[MACE-MPA-0 (machine-learned potential)] Co₄GePt (P-6m2, #187): shear modulus (VRH average) = 50.04 GPa, isotropic Young's modulus in the Voigt–Reuss–Hill (VRH) scheme = 139.0 GPa, stiffness matrix element C11 = 317.3 GPa, stiffness matrix element C12 = 210.6 GPa, stiffness matrix element C13 = 115.7 GPa, stiffness matrix element C33 = 367.4 GPa
[GGA-PBEsol] Ba₂TiPbO₆ (P4mm, #99): shear modulus (VRH average) = 74.66 GPa, isotropic Young's modulus in the Voigt–Reuss–Hill (VRH) scheme = 186.3 GPa, stiffness matrix element C11 = 258.6 GPa, stiffness matrix element C12 = 84.40 GPa, stiffness matrix element C13 = 73.01 GPa, stiffness matrix element C33 = 161.4 GPa
[PET-OMat-S (machine-learned potential)] InB₂AlN₄ (P-4m2, #115): shear modulus (VRH average) = 134.6 GPa, isotropic Young's modulus in the Voigt–Reuss–Hill (VRH) scheme = 336.5 GPa, stiffness matrix element C11 = 435.0 GPa, stiffness matrix element C12 = 60.25 GPa, stiffness matrix element C13 = 152.2 GPa, stiffness matrix element C33 = 429.9 GPa
[GGA-PBEsol] Al3BSb2As2 (Pmm2) (remark: doubtful): shear modulus (VRH average) = 35.82 GPa, isotropic Young's modulus in the Voigt–Reuss–Hill (VRH) scheme = 91.74 GPa, ν (Hill average) = 0.281, empirical Vickers hardness estimate = 5.409 GPa, polycrystalline P-wave velocity = 5.212 km s⁻¹, polycrystalline shear wave velocity = 2.879 km s⁻¹
[optB88-vdW] ZrSSe (P3m1, #156): shear modulus (VRH average) = 24.34 GPa, isotropic Young's modulus in the Voigt–Reuss–Hill (VRH) scheme = 59.92 GPa, stiffness matrix element C11 = 124.5 GPa, stiffness matrix element C12 = 26.74 GPa, stiffness matrix element C13 = 10.83 GPa
[SevenNet-0 (machine-learned potential)] ZnSiN₂ (P-6m2, #187): shear modulus (VRH average) = 49.77 GPa, isotropic Young's modulus in the Voigt–Reuss–Hill (VRH) scheme = 137.5 GPa, stiffness matrix element C11 = 209.6 GPa, stiffness matrix element C12 = 170.6 GPa, stiffness matrix element C13 = 185.3 GPa, stiffness matrix element C33 = 257.9 GPa
[GGA-PBE] B20 RuGe (P213): shear modulus (VRH average) = 78.37 GPa, isotropic Young's modulus in the Voigt–Reuss–Hill (VRH) scheme = 204.2 GPa, stiffness matrix element C11 = 235.6 GPa, stiffness matrix element C12 = 141.3 GPa, stiffness matrix element C44 = 110.2 GPa
[PET-OMAD-S (machine-learned potential)] In₂AlSbAs₂ (Cm, #8): shear modulus (VRH average) = 25.03 GPa, isotropic Young's modulus in the Voigt–Reuss–Hill (VRH) scheme = 64.83 GPa, ν (Hill average) = 0.295, empirical Vickers hardness estimate = 3.780 GPa, polycrystalline P-wave velocity = 4.076 km s⁻¹, polycrystalline shear wave velocity = 2.198 km s⁻¹